hexagonal Ra2ZnTeO6 (space group P63mc) was studied in NEVPT2, where its Ni²⁺ ³A_2 → ³T_2 transition energy equals 0.98 eV, its ³T1(F) crystal-field transition energy of divalent nickel equals 1.66 eV and its Ni²⁺ ³T_1(P) band position equals 3.27 eV.